Calculated properties

With DFT-HSE06, we obtain for potassium tetrachloroplumbate(II) in C2/m a theoretical bandgap of 4.40 eV.
Calculations on the V-Cr compound V7Cr6 in R-3m with DFT-r2SCAN yield a formation energy of 0.16 eV/atom.
Calculations on beta-PbO in Pbcm with rev-vdW-DF2 yield a median of the energy distribution of optical transitions of 4.645 eV.
With PBEsol+DMFT, we obtain for NbZrB2 (niobium zirconium boride) in Amm2 a largest persistent d-electron local moment in the paramagnet of 0.093 μ_B and a largest instantaneous d-shell magnetic moment of 1.699 μ_B.